DFT results

Crystal & Space group & Method & Colour CIELAB (L*) & Colour CIELAB (a*) & Colour CIELAB (b*) & Colour CIELAB (C*) \\
\hline
Ca4RuIn & C2/c & r2SCAN meta-GGA & 78 & 3 & 2 & 3 \\
Ba$_2$PtSb$_3$ & Fmmm & r2SCAN+rVV10 & 72 & 2 & -1 & 2 \\